{"formula": "W₂Ag", "sg": "No. 69", "xc": "r²SCAN+rVV10", "volume [Å³ per atom]": 16.1}
{"formula": "Ru2Ir4CoCu", "sg": "C222", "xc": "HSE06 hybrid DFT", "density of states within about 0.2 eV of the Fermi level [states/eV per atom]": 0.609, "spin polarisation near the Fermi level [%]": -22.99, "largest spin moment on one atom [μB]": 2.295}
{"formula": "YLuH₂O₂S₂", "sg": "No. 6", "case": "+2.4% biaxial strain in the (001) plane, other dimensions held", "xc": "DSH", "onset of strong absorption (10 per μm) [eV]": 5.411, "reflectance at 589 nm [%]": 12.22, "refractive index at 589 nm": 2.075, "extinction coefficient at 589 nm": 0.000, "refractive index at 193 nm": 2.878, "extinction coefficient at 193 nm": 0.824}
{"formula": "Cu₂ZnGeTe₄", "sg": "No. 40", "xc": "HSE12s", "remark": "doubtful: it includes the strain energy of another functional's geometry", "energy relative to the I-4 order [meV/atom]": 90.90}